substitutional vanadium on an copper site in a-Cu₅₀Zr₅₀, averaged over sites by RPBE on r2SCAN geometries (remark: the same calculation in r2SCAN missed its lab check; a learned potential made the glass; only 1 site gave a value; sites were chosen for an easy hop of the host's atom) -> activation energy offset from copper self-diffusion by vacancy hopping (migration energy difference minus vacancy binding energy) -0.38 eV
Hf on Cu's site in amorphous Cu50Ta50, mean over sites by PBEsol on r2SCAN geometries (remark: the same calculation in r2SCAN missed its lab check; a learned potential made the glass; only 1 site gave a value; sites were chosen for an easy hop of the host's atom) -> activation energy offset from copper self-diffusion by vacancy hopping (migration energy difference minus vacancy binding energy) -0.47 eV